Calculations on the point defect Re_Zn in ilmenite zinc tin trioxide (1 in 8) with HSE06 (remark: doubtful: differences from other cells or methods may come from unequal k-meshes, smearings or other settings) yield a maximum spin magnetic moment on a single atom of 1.808 μ_B.